Computed values

* monoclinic Hf4SnSe9Te (Cm, No. 8): DFT-LDA DOS within ~0.4 eV of EF 0.164 states/eV per atom
* monoclinic Pt7Ag5 (P2/m, No. 10), Zn replacing Ag (ZnAg) (next to 5 Ag and 7 Pt), 1 in 10: SOGGA DOS within ~0.4 eV of EF 0.861 states/eV per atom